First-principles data

SiC (silicon carbide) (space group F-43m), (110) antiphase boundary, slid off the ideal structure parallel to the fault plane, biaxially compressed by 2% in that plane; PBEsol on r2SCAN geometries (remark: not checked against measurements); planar fault energy 2159 mJ/m²
organosilicate glass (SiCOH) with CH3/Si = 1 (Si22C22O33H66 model), one NH3 molecule, site of lowest insertion energy in one supercell, nearest atom of the unperturbed glass 1.94 Å from its center, tightest contact H–H 2.29 Å; rev-vdW-DF2 on r2SCAN+rVV10 geometries (remark: not checked against measurements; the glass is a bond-switching model); solution energy E_sol (gas-phase reference, negative = bound) -0.36 eV
HfZrO4 (HZO) (space group Cmmm), Ta_i, Δμ_i = 0 for all elements, relative to the elemental phases; DFT-HSE06 (remark: a lower state may be missing; a hybrid suits this metal reservoir poorly; not checked against measurements); formation energy in the -3 charge state with the Fermi level at the valence band maximum 19.84 eV
gas-phase reaction Ti(N(CH3)2)2Cl2 → Ti(CH3NCH2)Cl2 + HN(CH3)2; transition-state theory on CCSD(T)//PBE0-D3(BJ) with Lindemann falloff (remark: the same calculation in ωB97M-V missed its lab check on main-group rates; the saddle lies below the separated products); log10 of the rate coefficient in s⁻¹ at 300 °C with N2 as bath gas at 100 Pa -2.2
Cu2O(100) with 5.6×10¹⁴ cm⁻² bridging OH (copper native oxide model), reaction O-H* + MoO2Br2 → O-MoOBr2(OH)*, 1.43 nm² surface unit cell, gas-phase pressure of 10 Pa; transition-state theory on HSE06-D3(BJ)//r2SCAN+rVV10 (remark: r2SCAN+rVV10 missed its lab check on sticking probabilities; an electron probably moves on adsorption; with estimated vibrations); base-10 logarithm of the unimolecular rate constant from the adsorbed state in s⁻¹ at 250 °C 0.7
beta-silicon nitride (space group P6_3/m), Ti_Si–H_i center, charge +1, C1 symmetry, atom: the defect's H, with 1 N and 1 Ti as neighbours; DFT-r2SCAN; ∠N–H–Ti 62 deg; d(H···N) to the closest acceptor that N–H points towards 1.64 Å; R(N···N) to the nearest acceptor faced by the N–H group 2.71 Å; N–H···N bond angle for the closest acceptor that N–H points towards 176 deg
bare amorphous InGaZnO4, surface In atom (bonded to 4 O, and to O of the adsorbate; 1.2 Å below the adsorbate-free surface's top heavy atom) beside intact adsorbed RuO4, coverage 0.86 per nm²; PBEsol ΔSCF on r2SCAN+rVV10 geometries (remark: its lab check passed, but had no case like this; one small patch, and a learned potential made the glass); E_B(In 3d5/2) − E_B(substrate In 3d5/2) 0.21 eV
amorphous Al3O3N, reaction Al-N + H2O → Al-OH + H-N of one molecule with one Al-N bond, at one 1.82 Å bond picked as typical, with the attacked Al bonded to 2 O and 2 N, and the leaving N to 4 Al at angles of 106°, 115° and 127° to the bond; r2SCAN+rVV10 (remark: barely checked against measurements; a learned potential made the glass; other bonds change too; probably about 0.2 eV too low, to judge by coupled cluster on molecules; the search is unsure in glasses with a metal; the attacked bond doesn't fully break); energy of the activated complex relative to the free gas and the bare glass 1.80 eV
dried a-SiO2 slab with a free OH coverage of 1.4 nm⁻² and strained Si exposed at the surface, N atom (bonded to 2 C, and to Si of the surface) of intact adsorbed 1,2,4-triazole, coverage 0.69 × 10¹⁴ cm⁻²; r2SCAN ΔSCF on r2SCAN+rVV10 geometries (remark: its lab check passed, but had no case like this; one small patch, and a learned potential made the glass; the surface is metastable, as it has a lower form); E_B(N 1s) (adsorbate-free surface E_vac = 0, calibrated to one experimental line) 407.36 eV
gas-phase EI fragmentation pathway AlCl2(NC4H8) + e⁻ → AlCl(NC4H8) + Cl⁺ + 2e⁻, ligand: pyrrolidino; r2SCAN-D4//ωB97X-D3(BJ) (remark: not checked against measurements); E_th (thermochemical, 0 K) 18.03 eV
reaction Ru(CH3C(O)CHC(CH2)O)(acac)(CO)2* → Ru(acac)(CO)2* + CH3C(O)CHC(CH2)O* on Ru(10-15), acac: acetylacetonate; harmonic transition-state theory on rev-vdW-DF2 (remark: this method missed its lab check on barriers; the barrier may be far too high, as the path may not begin at the reactant's lowest pose); log10 k_f(200 °C) in s⁻¹ 6.6; log10 k_f(300 °C) in s⁻¹ 7.7; log10 k_f(400 °C) in s⁻¹ 8.5; log10 of the reverse rate constant in s⁻¹ at 300 °C, per site at unit coverages -2.0
Si40O70 model of amorphous SiOₓ with x = 1.75, reaction Si-Si + HF → Si-F + H-Si of one molecule with one Si-Si bond, avg. over 3 typical bond sites; r2SCAN+rVV10 (remark: this method missed its lab check on reaction energies; the glass is a bond-switching model; many such bonds gave no path); Δ_rE relative to the infinitely separated molecule and glass, negative if exoergic -0.95 eV
In-Ga-Zn oxide (amorphous, 4:1:1 metal atomic ratio), Ga atom (bonded to 4 O; 3.50 Å from the defect) at interstitial H (charge -1; as H on metal; nearest metals In at 1.9 Å, In at 2.1 Å, In at 2.9 Å, In at 3.0 Å and Zn at 3.4 Å); DFT-r2SCAN (remark: such values missed their lab check; a learned potential made the glass; usually not the lowest form at this charge); C_Q(⁷¹Ga) 12.3 MHz; EFG tensor asymmetry 0.44
the reaction SiI3CH3* → CH3* + SiI3* on Si-terminated C49-TiSi2(021) (axes a < c < b); RPBE//rev-vdW-DF2 (remark: a lower path, on which other bonds change too, may exist; only an estimate, as no saddle converged; the reactant is unbound in this method, so this means little); forward barrier E_a,fwd, referenced to the adsorbed reactant 1.04 eV
bare Si(001)-2×1, band of the rock of SiH2 bonded to C and Si (mixed with the motion of the slab's own bonds; one mode per cell) at the reacting site after the step SiH3CH3(g) → SiH2CH3* + H* (at the two atoms of one dimer (bare Si and bare Si)), A_cell = 2.4 nm²; r2SCAN+rVV10 (remark: not checked against measurements; this method's intensities are noisy on Si and Ge, and weak ones by twofold or more; the product may have lower forms); I_IR per cell (E ⊥ surface) 0.2 km/mol
O vacancy with added N near the interface of orthorhombic Hf0.5Zr0.5O2(100) on amorphous SiO2, in orthorhombic Hf0.5Zr0.5O2, 0.7 Å from interface 1; DFT-HSE06 (remark: one site in one model); total spin magnetic moment (q = -1) 0.00 Bohr magnetons; closest-neighbor bond length of the N atom, to Zr, charge state -1 1.95 Å; atomic charge of N in the intrinsic atomic orbital basis, charge state -1 -0.86 e
[MoO3(C2H3O2)]⁻(aq), tetrahedral, singlet, ligand bound by 1 carboxyl O; ligand, in any protonation state: acetate; ωB97M-V/SMD//B3LYP-D4 with no outer waters; E_HOMO -10.575 eV; lowest virtual orbital energy ε_L (possibly a diffuse state) 0.735 eV; continuum solvation free energy ΔG_solv -264.2 kJ mol⁻¹; dipole moment relative to the centre of mass 7.96 D
ZnO (zinc(II) oxide), As_O, most stable geometry for each charge state; DD-r2SCAN (remark: not checked against measurements); (0/−) charge transition level above the VBM 2.46 eV; pressure coefficient of the (0/-1) transition level relative to the valence band maximum -3 meV/GPa; pressure coefficient of E_C − ε(0/-1) 18 meV/GPa; vs measured: ZnO (P63mc): defect level above the valence band = 164 meV, or 0.164 eV (for As, As-related acceptor, deeper of two, photoluminescence)
wz-Al0.67Sc0.33N with a cation-site In concentration of 4.17%, unstressed, disorder represented by a single Al30Sc16In2N48 quasirandom cell; r2SCAN+rVV10; crystal density 3.594 g/cm^3; effective polar phonon frequency perpendicular to the c axis 604 1/cm; effective polar phonon frequency parallel to c 488 1/cm
amorphous phase of Si4O5N2, one triplet O2 molecule, at the diffusion bottleneck of one model cell, within a ring of 8 silicon, 3 nitrogen and 5 oxygen atoms, centred 1.96 Å from the nearest atom of the undistorted glass, with a closest contact of 2.42 Å between O and O; rev-vdW-DF2 on r2SCAN+rVV10 geometries (remark: not checked against measurements; a learned potential made the glass; the search can miss sites where the gas takes an electron or reacts); activation energy of permeability (peak of the lowest-barrier path across the glass, gas-phase reference) 0.88 eV; activation energy for diffusion, from the most stable site to the top of the easiest path through the glass 1.00 eV
InAl7N8 (space group Cm), As on Al's site, an ordered alloy, on the 2a site with 4 N neighbours at a mean 1.91 Å; DD-RSH-CAM (remark: a charge may not be stable); (0/−) charge transition level above the VBM 4.72 eV; (0/−) charge transition level below the CBM 0.50 eV; (−/2−) charge transition level above the VBM 4.74 eV; (−/2−) charge transition level below the CBM 0.48 eV
wz-Al0.67Sc0.33N with a cation-site Gd concentration of 12.5%, stress-free, single Al26Sc16Gd6N48 special quasirandom structure, lowest-barrier path found without constraints for polarization reversal in 48 formula units; HSE06 on r2SCAN+rVV10 geometries (remark: 4f levels left out); calculated band gap E_g (at the transition state) 3.33 eV
clean (110) facet of Mo, reaction MoO2Cl2 → MoO2Cl* + Cl* at a full inhibitor layer of butylamine (bound by BuNH2 → C4H10N* + ½ H2; 5.9 per nm²), 1.54 nm² surface unit cell, gas-phase pressure of 10 Pa; transition-state theory on r2SCAN+rVV10 (remark: not checked against measurements; from a constrained structure, not a true saddle; the adsorbed precursor is ionized, so this holds only at about one per cell; the inhibitors move aside, over an unknown barrier; the rate leaves out the wait in a deeper state, so may be far too fast; the top may be a constrained point on the way into the layer; with estimated vibrations); log10 of the net rate per site in s⁻¹ at 250 °C, for this reaction in the absence of competing ones -13.9; log10 of the net rate per site in s⁻¹ at 400 °C, for this reaction in the absence of competing ones -10.9; log10 of the net rate per site in s⁻¹ at 550 °C, for this reaction in the absence of competing ones -8.9
tetragonal (P42/nmc) Hf0.5Zr0.5O2 with Gd on 12.5% of the cation sites and compensating vacancies on 3.12% of the O sites, stress-free, one quasi-random Hf14Zr14Gd4O62 cell; DFT (LDA) (remark: not checked against measurements; the tetragonal cell is distorted, and is tetragonal only on average; nearer to cubic than to tetragonal); shortest pseudocubic lattice parameter 5.074 Å; pseudocubic lattice parameter b_pc, with a_pc ≤ b_pc ≤ c_pc 5.082 Å; max(a_pc, b_pc, c_pc) 5.085 Å